At the r²SCAN level, a neutral Hf antisite on the Sc site (Hf(Sc)) in Sc2HfPt9 (P4/mmm) (24-atom host supercell, chemical potentials taken from the elemental phases) shows a defect formation enthalpy ΔHf of -0.33 eV.

At the PET-MAD-S 1.6 (machine-learned potential) level, a neutral P antisite on the Bi site (P(Bi)) in Y3PBi2 (P-3m1) (24-atom host supercell, chemical potentials taken from the elemental phases) shows a defect formation enthalpy ΔHf of -1.10 eV.

According to SOGGA, a neutral missing Fe atom (v(Fe)) (site 2 of 4) in Fe13Si3 (Pm-3m) (32-site supercell, μ_Fe at the Fe-rich limit) (remark: doubtful: it includes the strain energy of another functional's geometry) has a defect formation enthalpy ΔHf of 2.70 eV.

At the DFT-LDA level, a neutral Nb-on-W antisite in TiNbWN3 (P3m1) (24-atom cell, from the pure elements) (remark: doubtful: it includes the strain energy of another functional's geometry) shows a defect formation enthalpy ΔHf of -1.85 eV.

At the r²SCAN level, a neutral missing Ti atom (Va(Ti)) in Ti2V11 (R-3m) (52-site supercell, μ_V at the V-rich limit) shows a defect formation enthalpy ΔHf of 3.99 eV.

At the vdW-DF3-opt1 level, a neutral native Pb interstitial (Pb(i)) in ordered Pb3SnSe1.5Te2.5 (Amm2) (32-atom host supercell, chemical potentials taken from the elemental phases) (remark: doubtful: it includes the strain energy of another functional's geometry) shows a defect formation enthalpy ΔHf of 1.88 eV.

According to GAM, a neutral native Ga interstitial (Ga(i)) in In5GaSe4S2 (P3m1) (36-atom host supercell, chemical potentials taken from the elemental phases) (remark: doubtful: it includes the strain energy of another functional's geometry) has a defect formation enthalpy ΔHf of 2.13 eV.

According to r²SCAN+D3(BJ), a neutral Hf vacancy in HfBr2I2 (P2/c) (30-atom cell, from the pure elements) has a defect formation enthalpy ΔHf of 8.21 eV.

At the PET-MAD-S 1.6 (machine-learned potential) level, a neutral missing Te atom (v(Te)) (site 1 of 2) in BaSn5Te6 (C2/m) (36-atom host supercell, chemical potentials taken from the elemental phases) shows a defect formation enthalpy ΔHf of 2.00 eV.

According to HSE, a neutral native Na interstitial (Na(i)) in double perovskite Cs2NaSbCl6 (Fm-3m) (30-atom host supercell, chemical potentials taken from the elemental phases) (remark: doubtful: it includes the strain energy of another functional's geometry) has a defect formation enthalpy ΔHf of -0.09 eV.

According to MS-PBEl, a neutral Zr-on-Pd antisite (site 1 of 4) in YZr2Pd9 (P4/mmm) (24-atom cell, from the pure elements) has a defect formation enthalpy ΔHf of 3.16 eV.

According to r²SCAN, a neutral native C interstitial (C(i)) in Sc8C2O (C2/m) (33-atom host supercell, chemical potentials taken from the elemental phases) has a defect formation enthalpy ΔHf of -2.41 eV.